rev-vdW-DF2 gives the band of the Si-O stretch of O bonded to Si and Zr (one mode per cell) at the reacting site after the step Zr-O-H* + Hf(NMe2)4 → Zr-O-Hf(NMe2)3* + HNMe2 (earlier: ZrCl4 binds at O-H and loses Cl as HCl, then H2O replaces the grafted group's Cl with OH, releasing HCl (three times)) on low-cristobalite SiO₂(101) (single-silanol coverage: 4.9 nm⁻²) (supercell cross-section 1.6 nm²) (remark: the product may have lower forms) a d_avg of the bonds involved in the stretching mode of 1.622 Å.